Simulation summary

According to PBEsol, Cs2YScSe4 (P-3m1) has a formation energy from the elements of -1.67 eV/atom.

According to GAM, Se6 Ta1 Ti1 Zr1 (P3m1) (+1.5% biaxial strain in the (0001) plane) has an average DOS within approximately ±0.2 eV of the Fermi level of 0.430 states/eV per atom.